{"formula": "O-vacancy defect near the interface of an amorphous SiO₂ film on amorphous InGaZnO₄", "case": "site in the amorphous InGaZnO₄ film, 2.2 Å off interface 1, bonds to 1 gallium, 1 indium and 1 zinc", "xc": "TASK", "remark": "one site in one model; a metastable level in HSE06; the glass itself may hold the carrier; a lower structure may be missing; the same calculation in HSE06 missed its lab check", "trap energy E_T − E_V for the +2/+1 transition, with respect to the a-InGaZnO₄ valence band [eV]": 2.26}
{"formula": "O vacancy with 2 added F atoms near the amorphous Al₂O₃/amorphous InGaZnO₄ interface", "case": "z = 0.7 Å into amorphous InGaZnO₄, with z = 0 at interface 2", "xc": "r2SCAN", "remark": "one site in one model; a metastable level in HSE06; the same calculation in HSE06 missed its lab check", "trap energy E_T − E_V for the +2/+1 transition, with respect to the a-InGaZnO₄ valence band [eV]": 0.28, "trap energy E_T − E_V for the +1/0 transition, with respect to the a-InGaZnO₄ valence band [eV]": 0.55}
{"formula": "H interstitial near the amorphous HfO₂/amorphous InGaZnO₄ interface", "case": "depth of 1.7 Å in amorphous HfO₂ from interface 1, 1 O neighbor(s) in charge state +1, 1 O neighbor(s) in charge state -1", "xc": "HSE06", "remark": "one site in one model; one charge is only metastable; the H stays a proton, with its electrons on the stack's own atoms; this method missed its lab check", "trap energy E_T − E_V for the +1/-1 transition, with respect to the a-InGaZnO₄ valence band [eV]": 3.37, "energy from the +1/-1 transition level up to the amorphous InGaZnO₄ CBM [eV]": -0.74, "trap energy E_T − E_V for the +1/-1 transition, with respect to the a-HfO₂ valence band [eV]": 3.06, "energy from the +1/-1 transition level up to the amorphous HfO₂ CBM [eV]": 2.49}